Simulation summary

Formula, Symmetry, System, Functional, Remark, top zone-centre optical mode [cm^-1]
Ta2NbW8, C2/m, -, MACE-MPA-0 (machine-learned potential), without LO-TO splitting, 237
ordered ZnSe0.8Te0.2, R3m, -, SevenNet-0 (machine-learned potential), without LO-TO splitting, 209
Cd8Al, I4/mmm, -, r2SCAN meta-GGA, without LO-TO splitting, 153
RhRu6Pt, P-6m2, -, PET-OMat-S (machine-learned potential), without LO-TO splitting, 233
C18H4Cl4As4S4, P-1, -, rVV10, without LO-TO splitting, 3104
Hg3SeTe2, I-4m2, -, Stillinger-Weber (force field), without LO-TO splitting, 203
TiVCSi, P-3m1, -, HSE06 hybrid DFT, without LO-TO splitting, 686
Tl2AlF6, C2/m, -, SevenNet-0 (machine-learned potential), doubtful: it relaxed to a cell whose proportions differ from the given one's by over 8%; without LO-TO splitting, 500
Nb5Sb, Cmmm, -, HSE06 hybrid DFT, without LO-TO splitting, 256
HfTi2Pd4Sb4, Ama2, -, PET-OMat-S (machine-learned potential), without LO-TO splitting, 238
Hf2IrAl5, C2/m, -, DFT (PBEsol), without LO-TO splitting, 379
Pd6Ni, C2/m, -, EAM (force field), without LO-TO splitting, 208
Cu3ScAl2Se6, C2, -, rVV10, without LO-TO splitting, 333
Zr6CuBi2, P-62m, -, vdW-DF-cx, without LO-TO splitting, 218
ordered Hf0.5Ti0.5O2, P-42_1m, +1.6% biaxial strain in the (001) plane, DFT (PBEsol), without LO-TO splitting, 771
CrZr2NbN4, C2/m, -, MACE-MPA-0 (machine-learned potential), without LO-TO splitting, 463